Compound & Space group & Method & Mass density [g cm⁻³] & E$_{hull}$ (compound itself excluded from the hull) [meV atom⁻¹] & Atomisation energy per atom [eV per atom] & Total DOS at the Fermi energy [per eV per atom] & lab value \\
\hline
WP & P-6m2 & DFT (PBE) & 12.18 & -91 & 6.35 & 0.39 & WP (MnP type, Pnma): density 12.06 g/cm³ (direct density measurement) \\